DFT results

Q: What does RPBE give for O at the Σ13 (431)[-111] symmetric tilt grain boundary in fcc Cu (one solute atom per 0.98 nm²) (remark: the same calculation in r2SCAN missed its lab check)?
A: The segregation energy from an interstitial site in bulk Cu (negative if bound) (most stable site) is -1.05 eV.

Q: What does DFT-PBEsol give for H at the Cu(111)/Ta-terminated rock-salt TaN(111) coincidence interface (one solute atom per 0.72 nm², matched at 13:9 surface cells, rotated by 13.9°, TaN strained by -2.3% and -2.3%) (remark: not checked against measurements; an idealized interface, with no sites tried inside the TaN; the partner has distorted)?
A: The segregation energy from an interstitial site in bulk Cu (negative if bound) (most stable site) is -0.56 eV.